{"compound": "NiSiGe", "space_group": "Pmn2₁", "method": "PET-OMat-S (machine-learned potential)", "formation energy [eV per atom]": -0.16}